Calculated properties

BAl$_2$N$_2$As in P3m1 by PET-OMAD-S (machine-learned potential) → C44 77.07 GPa, Poisson's ratio (Voigt–Reuss–Hill average) 0.244, longitudinal sound velocity v$_l$ (polycrystalline) 8.599 km s⁻¹, speed of sound (shear waves, polycrystal) 5.002 km s⁻¹, Debye characteristic temperature from elastic data 728.0 K
Mg$_3$Hg$_3$Se$_5$Te in P3m1 by MACE-MPA-0 (machine-learned potential) → C44 12.19 GPa, Poisson's ratio (Voigt–Reuss–Hill average) 0.340, longitudinal sound velocity v$_l$ (polycrystalline) 3.266 km s⁻¹, speed of sound (shear waves, polycrystal) 1.608 km s⁻¹, Debye characteristic temperature from elastic data 172.8 K
Fe-Co-Rh compound Fe$_4$CoRh in F$\bar{4}$3m by DFT-r2SCAN → C44 71.48 GPa, maximum local spin moment 2.891 Bohr magnetons, Poisson's ratio (Voigt–Reuss–Hill average) 0.316, longitudinal sound velocity v$_l$ (polycrystalline) 5.709 km s⁻¹, speed of sound (shear waves, polycrystal) 2.962 km s⁻¹, Debye characteristic temperature from elastic data 425.0 K
Sr3Ta2TiO9 in P-3m1 by SevenNet-l3i5 (machine-learned potential) → C44 88.22 GPa, Poisson's ratio (Voigt–Reuss–Hill average) 0.307, longitudinal sound velocity v$_l$ (polycrystalline) 6.138 km s⁻¹, speed of sound (shear waves, polycrystal) 3.237 km s⁻¹, Debye characteristic temperature from elastic data 456.8 K
strontium calcium bismuth selenide Sr$_2$Ca$_2$Bi$_2$Se in I4/mmm by PET-OMAD-S (machine-learned potential) → C44 13.58 GPa, Poisson's ratio (Voigt–Reuss–Hill average) 0.249, longitudinal sound velocity v$_l$ (polycrystalline) 3.412 km s⁻¹, speed of sound (shear waves, polycrystal) 1.973 km s⁻¹, Debye characteristic temperature from elastic data 199.5 K
CaZn3In in I4mm by MACE-MPA-0 (machine-learned potential) → C44 21.76 GPa, Poisson's ratio (Voigt–Reuss–Hill average) 0.343, longitudinal sound velocity v$_l$ (polycrystalline) 3.447 km s⁻¹, speed of sound (shear waves, polycrystal) 1.687 km s⁻¹, Debye characteristic temperature from elastic data 203.2 K
Fe-Co-Pt compound Fe$_2$CoPt in I4/mmm by EAM (force field) → C44 86.24 GPa, Poisson's ratio (Voigt–Reuss–Hill average) 0.387, longitudinal sound velocity v$_l$ (polycrystalline) 4.274 km s⁻¹, speed of sound (shear waves, polycrystal) 1.835 km s⁻¹, Debye characteristic temperature from elastic data 270.4 K
Mo-Au compound MoAu$_2$ in P6/mmm by EAM (force field) → C44 26.49 GPa, Poisson's ratio (Voigt–Reuss–Hill average) 0.388, longitudinal sound velocity v$_l$ (polycrystalline) 3.898 km s⁻¹, speed of sound (shear waves, polycrystal) 1.670 km s⁻¹, Debye characteristic temperature from elastic data 216.6 K
Rb4KNaLi2Te4 in I-42m by PET-OMat-S (machine-learned potential) → C44 3.99 GPa, Poisson's ratio (Voigt–Reuss–Hill average) 0.330, longitudinal sound velocity v$_l$ (polycrystalline) 2.613 km s⁻¹, speed of sound (shear waves, polycrystal) 1.317 km s⁻¹, Debye characteristic temperature from elastic data 130.7 K
Sc-Rh-Pt compound Sc$_5$RhPt$_4$ in P4/mmm by PET-OMAD-S (machine-learned potential) → C44 58.98 GPa, Poisson's ratio (Voigt–Reuss–Hill average) 0.367, longitudinal sound velocity v$_l$ (polycrystalline) 4.214 km s⁻¹, speed of sound (shear waves, polycrystal) 1.931 km s⁻¹, Debye characteristic temperature from elastic data 251.6 K
Nb-Ru-Ga compound Nb$_3$Ru$_3$Ga$_2$ in R3m by PET-MAD-S 1.6 (machine-learned potential) → C44 70.68 GPa, Poisson's ratio (Voigt–Reuss–Hill average) 0.338, longitudinal sound velocity v$_l$ (polycrystalline) 5.537 km s⁻¹, speed of sound (shear waves, polycrystal) 2.740 km s⁻¹, Debye characteristic temperature from elastic data 367.9 K
BaAg$_2$SbSi in I4mm by PET-OMat-S (machine-learned potential) → C44 33.36 GPa, Poisson's ratio (Voigt–Reuss–Hill average) 0.281, longitudinal sound velocity v$_l$ (polycrystalline) 3.676 km s⁻¹, speed of sound (shear waves, polycrystal) 2.028 km s⁻¹, Debye characteristic temperature from elastic data 230.4 K
LuSiO in R$\bar{3}$m by MACE-MPA-0 (machine-learned potential) → C44 85.11 GPa, Poisson's ratio (Voigt–Reuss–Hill average) 0.255, longitudinal sound velocity v$_l$ (polycrystalline) 5.684 km s⁻¹, speed of sound (shear waves, polycrystal) 3.260 km s⁻¹, Debye characteristic temperature from elastic data 426.6 K
V-Ta-Mo-Ir compound VTaMoIr in F$\bar{4}$3m by DFT-HSE06 → C44 107.7 GPa, Poisson's ratio (Voigt–Reuss–Hill average) 0.310, longitudinal sound velocity v$_l$ (polycrystalline) 5.523 km s⁻¹, speed of sound (shear waves, polycrystal) 2.900 km s⁻¹, Debye characteristic temperature from elastic data 391.8 K
Sc-Au-Ga compound ScAu$_2$Ga$_7$ in I4/mmm by SevenNet-0 (machine-learned potential) → C44 13.90 GPa, Poisson's ratio (Voigt–Reuss–Hill average) 0.429, longitudinal sound velocity v$_l$ (polycrystalline) 3.168 km s⁻¹, speed of sound (shear waves, polycrystal) 1.115 km s⁻¹, Debye characteristic temperature from elastic data 141.6 K
PoPBr in P3m1 by vdW-DF-cx → C44 31.96 GPa, Poisson's ratio (Voigt–Reuss–Hill average) 0.274, longitudinal sound velocity v$_l$ (polycrystalline) 3.552 km s⁻¹, speed of sound (shear waves, polycrystal) 1.981 km s⁻¹, Debye characteristic temperature from elastic data 218.9 K